Computed values

[transition-state theory on rev-vdW-DF2//r2SCAN+rVV10] amorphous Al2O3 film surface with an areal OH density of 7.2/nm², reaction O-[C3H9Si]* + MoF6 → O-MoF5* + [C3H9Si]F at a full inhibitor layer of (dimethylamino)trimethylsilane (bound by SiMe3(NMe2) + H* → SiC3H9* + C2H7N; 2.7 per nm²), less one molecule per cell,, lateral cell area 1.11 nm², under 10 Pa of gas (remark: not checked against measurements; an unconfirmed saddle; one patch of a glass that a learned potential made; the slab has a lower form; with estimated vibrations): log10 of the net turnover frequency in s⁻¹ at 250 °C, neglecting competing reactions = -4.7, log10 of the net turnover frequency in s⁻¹ at 400 °C, neglecting competing reactions = -3.8, log10 of the net turnover frequency in s⁻¹ at 550 °C, neglecting competing reactions = -3.2
[transition-state theory on r2SCAN+rVV10] TiN(100) (clean surface), reaction APTES → C9H22NO3Si* + H* (by N-H scission, with the H going to the surface's N; APTES = (3-aminopropyl)triethoxysilane), lateral cell area 1.16 nm², under 10 Pa of gas (remark: this method missed its lab check on sticking probabilities; crowded by its periodic images; the product can fall back, so it assumes a further step that takes 1 s; the product is barely a minimum; with estimated vibrations): log10 of the net turnover frequency in s⁻¹ at 150 °C, neglecting competing reactions = -14.8, log10 of the net turnover frequency in s⁻¹ at 250 °C, neglecting competing reactions = -11.5, log10 of the net turnover frequency in s⁻¹ at 350 °C, neglecting competing reactions = -9.3, log10 of the net turnover frequency in s⁻¹ at 450 °C, neglecting competing reactions = -7.6
[transition-state theory on ωB97M-V//r2SCAN+rVV10] amorphous SiO2 with 4.1 OH per nm², reaction O-H* + HfCp(NMe2)3 → O-Hf(C5H5)(NMe2)2* + HNMe2 (HfCp(NMe2)3 = (cyclopentadienyl)tris(dimethylamido)hafnium) at a full inhibitor layer of butyltrihydroxysilane (bound by Si(nBu)(OH)3 + H* → SiC4H11O2* + H2O; 2.8 per nm²), 1.45 nm² cell, gas at 10 Pa (remark: not checked against measurements; an unconfirmed saddle; one patch of a glass that a learned potential made; the separated products may be too high; the slab has a lower form; with estimated vibrations): log10 of the net turnover frequency in s⁻¹ at 150 °C, neglecting competing reactions = -5.8, log10 of the net turnover frequency in s⁻¹ at 250 °C, neglecting competing reactions = -5.7, log10 of the net turnover frequency in s⁻¹ at 350 °C, neglecting competing reactions = -5.6
[transition-state theory on rev-vdW-DF2//r2SCAN+rVV10] amorphous Si3N4 with 4.3 NH2 and 4.3 NH per nm², reaction N-H* + HfCp(NMe2)3 → N-Hf(C5H5)(NMe2)2* + HNMe2 (HfCp(NMe2)3 = (cyclopentadienyl)tris(dimethylamido)hafnium) at a full inhibitor layer of butanal (bound by butanal → C4H8O*; 0.9 per nm²), 1.16 nm² cell, gas at 10 Pa (remark: not checked against measurements; its edge-sharing tetrahedra may be unusually reactive; one patch of a glass that a learned potential made; the slab has a lower form; with estimated vibrations): log10 of the net turnover frequency in s⁻¹ at 150 °C, neglecting competing reactions = -1.9, log10 of the net turnover frequency in s⁻¹ at 250 °C, neglecting competing reactions = -2.4, log10 of the net turnover frequency in s⁻¹ at 350 °C, neglecting competing reactions = -2.7
[transition-state theory on r2SCAN+rVV10] clean Ru(0001), reaction Si(OH)(OtBu)3 → Si(OH)(OtBu)2* + OtBu* (Si(OH)(OtBu)3 = tris(tert-butoxy)(hydroxy)silane), lateral cell area 1.01 nm², under 10 Pa of gas (remark: this method missed its lab check on sticking probabilities; crowded by its periodic images; the product can fall back, so it assumes a further step that takes 1 s): log10 of the net turnover frequency in s⁻¹ at 150 °C, neglecting competing reactions = 4.2, log10 of the net turnover frequency in s⁻¹ at 250 °C, neglecting competing reactions = 4.2, log10 of the net turnover frequency in s⁻¹ at 350 °C, neglecting competing reactions = 4.1, log10 of the net turnover frequency in s⁻¹ at 450 °C, neglecting competing reactions = 2.4
[transition-state theory on r2SCAN+rVV10] bare Mo(110), reaction MoO2Cl2 → MoO2Cl* + Cl* at a full inhibitor layer of benzaldehyde (bound by benzaldehyde → C7H5O* + ½ H2; 2.0 per nm²), 1.54 nm² cell, gas at 10 Pa (remark: not checked against measurements; the inhibitors move aside, over an unknown barrier; the product can fall back, so it assumes a further step that takes 1 s; with estimated vibrations): log10 of the net turnover frequency in s⁻¹ at 250 °C, neglecting competing reactions = -11.9, log10 of the net turnover frequency in s⁻¹ at 400 °C, neglecting competing reactions = -9.3, log10 of the net turnover frequency in s⁻¹ at 550 °C, neglecting competing reactions = -7.6
[transition-state theory on r2SCAN+rVV10] amorphous HfO2 with 6.7 OH per nm², reaction C2H5* → C2H4 + H* at a full inhibitor layer of iodoethane (bound by EtI → C2H5* + I*; 1.7 per nm²), 1.19 nm² cell (remark: this method missed its lab check on layers' densities and losses; one patch of a glass that a learned potential made): log10 of the net turnover frequency in s⁻¹ at 150 °C, neglecting competing reactions = -10.1, log10 of the net turnover frequency in s⁻¹ at 250 °C, neglecting competing reactions = -5.7, log10 of the net turnover frequency in s⁻¹ at 350 °C, neglecting competing reactions = -2.7, log10 of the net turnover frequency in s⁻¹ at 450 °C, neglecting competing reactions = -0.5
[transition-state theory on rev-vdW-DF2//r2SCAN+rVV10] clean W(110), reaction [C5H4N]* + Ru(EtCp)2 → EtCp* + [C5H4N]Ru(EtCp)* (Ru(EtCp)2 = bis(ethylcyclopentadienyl)ruthenium) at a full inhibitor layer of pyridine (bound by pyridine → C5H4N* + ½ H2; 4.7 per nm²), less one molecule per cell,, lateral cell area 1.48 nm², under 10 Pa of gas (remark: not checked against measurements; from a constrained structure, not a true saddle; the final products' energy is unknown; with estimated vibrations): log10 of the net turnover frequency in s⁻¹ at 150 °C, neglecting competing reactions = -30.3, log10 of the net turnover frequency in s⁻¹ at 250 °C, neglecting competing reactions = -24.9, log10 of the net turnover frequency in s⁻¹ at 350 °C, neglecting competing reactions = -21.1
[transition-state theory on rev-vdW-DF2//r2SCAN+rVV10] clean Cu(111), reaction [C4H9S]* + Hf(OiPr)4 → OiPr* + [C4H9S]Hf(OiPr)3 (Hf(OiPr)4 = tetraisopropoxohafnium) at a full inhibitor layer of butanethiol (bound by BuSH → C4H9S* + ½ H2; 6.1 per nm²), less one molecule per cell,, lateral cell area 1.48 nm², under 10 Pa of gas (remark: not checked against measurements; a higher saddle may lie on the way; a surface atom is drawn up, over an unknown barrier; an inhibitor lifts off the surface, over an unknown barrier; from a constrained structure, not a true saddle; the separated products may be too high; the true top may be higher; with estimated vibrations): log10 of the net turnover frequency in s⁻¹ at 150 °C, neglecting competing reactions = -29.8, log10 of the net turnover frequency in s⁻¹ at 250 °C, neglecting competing reactions = -24.9, log10 of the net turnover frequency in s⁻¹ at 350 °C, neglecting competing reactions = -21.5
[transition-state theory on r2SCAN+rVV10] amorphous TiO2 film surface with an areal OH density of 4.1/nm², reaction O-H* + Hf(OiPr)4 → O-Hf(OiPr)3* + iPrOH (Hf(OiPr)4 = tetraisopropoxohafnium), lateral cell area 1.46 nm², under 10 Pa of gas (remark: this method missed its lab check on sticking probabilities; includes a surface proton's move; no saddle was found; one patch of a glass that a learned potential made; the path is probably at a poor site): log10 of the net turnover frequency in s⁻¹ at 150 °C, neglecting competing reactions = 1.3, log10 of the net turnover frequency in s⁻¹ at 250 °C, neglecting competing reactions = 4.0, log10 of the net turnover frequency in s⁻¹ at 350 °C, neglecting competing reactions = 4.0, log10 of the net turnover frequency in s⁻¹ at 450 °C, neglecting competing reactions = 4.0
[transition-state theory on r2SCAN+rVV10] native cobalt oxide, modelled as wurtzite CoO(0001) with 5.7 bridging OH/nm², reaction MoCl5 → MoCl4* + Cl* at a full inhibitor layer of butanethiol (bound by BuSH + OH* → C4H9S* + H2O; 5.7 per nm²), lateral cell area 1.40 nm², under 10 Pa of gas (remark: not checked against measurements; a higher saddle may lie on the way; a surface atom is drawn up, over an unknown barrier; from a constrained structure, not a true saddle; its electronic state is in doubt; other bonds change too; the product can fall back, so it assumes a further step that takes 1 s; the top may be a constrained point on the way into the layer; with estimated vibrations): log10 of the net turnover frequency in s⁻¹ at 250 °C, neglecting competing reactions = -14.3, log10 of the net turnover frequency in s⁻¹ at 400 °C, neglecting competing reactions = -11.2, log10 of the net turnover frequency in s⁻¹ at 550 °C, neglecting competing reactions = -10.7